## Ba2RhO5 (No. 62)
r²SCAN results
n(Ba 5p) per atom summed over filled states: 5.9
normalized first moment of the occupied Ba 5p projected density of states about the VBM: -10.65 eV
n(Rh 4d) per atom summed over filled states: 6.5
normalized first moment of the occupied Rh 4d projected density of states about the VBM: -4.69 eV
n(O 2p) per atom summed over filled states: 5.0
normalized first moment of the occupied O 2p projected density of states about the VBM: -2.06 eV

## Cs3VCl7 (No. 127)
r2SCAN+U+rVV10 results
n(Cs 5p) per atom summed over filled states: 6.0
normalized first moment of the occupied Cs 5p projected density of states about the VBM: -6.26 eV
n(V 3d) per atom summed over filled states: 3.3
normalized first moment of the occupied V 3d projected density of states about the VBM: -2.74 eV
n(Cl 3p) per atom summed over filled states: 5.5
normalized first moment of the occupied Cl 3p projected density of states about the VBM: -1.68 eV

## Ba3CuRu2O9 (No. 12)
r2SCAN+U results
n(O 2p) per atom summed over filled states: 5.1
normalized first moment of the occupied O 2p projected density of states about the VBM: -2.85 eV

## NiP3O9 (No. 2)
r2SCAN+U results
n(Ni 3d) per atom summed over filled states: 8.1
normalized first moment of the occupied Ni 3d projected density of states about the VBM: -2.08 eV
n(P 3p) per atom summed over filled states: 1.1
normalized first moment of the occupied P 3p projected density of states about the VBM: -5.90 eV
n(O 2p) per atom summed over filled states: 5.0
normalized first moment of the occupied O 2p projected density of states about the VBM: -3.18 eV

## CaSbF5 (No. 57)
r²SCAN results
n(Sb 5s) per atom summed over filled states: 1.7
normalized first moment of the occupied Sb 5s projected density of states about the VBM: -4.86 eV
n(Sb 5p) per atom summed over filled states: 1.2
normalized first moment of the occupied Sb 5p projected density of states about the VBM: -3.66 eV
n(F 2p) per atom summed over filled states: 5.7
normalized first moment of the occupied F 2p projected density of states about the VBM: -3.13 eV

## strontium monosilicide (No. 63)
r²SCAN results
n(Si 3p) per atom summed over filled states: 3.6
normalized first moment of the occupied Si 3p projected density of states about EF: -2.42 eV

## CsBaNpBr6 (No. 163)
r2SCAN+U results
n(Cs 5p) per atom summed over filled states: 6.0
normalized first moment of the occupied Cs 5p projected density of states about the VBM: -7.76 eV
n(Ba 5p) per atom summed over filled states: 6.0
normalized first moment of the occupied Ba 5p projected density of states about the VBM: -12.38 eV
n(Np 6d) per atom summed over filled states: 1.7
n(Np 5f) per atom summed over filled states: 4.2

## Ba2SnBi2 (Cmc21)
r2SCAN+rVV10 results
n(Ba 5p) per atom summed over filled states: 6.0
normalized first moment of the occupied Ba 5p projected density of states about the VBM: -14.13 eV
n(Sn 5s) per atom summed over filled states: 1.7
normalized first moment of the occupied Sn 5s projected density of states about the VBM: -7.09 eV
n(Sn 5p) per atom summed over filled states: 2.7
n(Bi 6s) per atom summed over filled states: 1.8